melt-quenched amorphous InGaZnO4 (quench rate 270 K/ps), In atom (neighbours O at 1.98, 2.06, 2.10 and 2.12 Å; nearest metal Ga at 2.95 Å; 2.35 Å from the defect) at an O vacancy (charge +2; the missing O was bonded to 1 In, 1 Ga and 1 Zn; nearest metals Zn at 2.0 Å, In at 2.3 Å, Ga at 2.5 Å, Zn at 3.1 Å and In at 3.3 Å) by r2SCAN ΔSCF (remark: not checked against measurements; a learned potential made the glass; without the cell's charged background, about 0.2 eV higher per unit of positive charge) -> core-electron binding energy shift ΔCEBE of In 3d from the In mean in the defect-free film 0.68 eV